Calculated properties

With PBEsol, we obtain for Li2YScTe4 (P2/m) an average of the 6 shortest interatomic distances from the Te site of 2.972 Å.
With r²SCAN, we obtain for ordered CaTe0.8Se0.2 (C2/m) an average of the 6 shortest interatomic distances from the Te site of 3.177 Å.
With r²SCAN, we obtain for Sc3PTe2 (C2/c) an average of the 6 shortest interatomic distances from the Te site of 2.963 Å.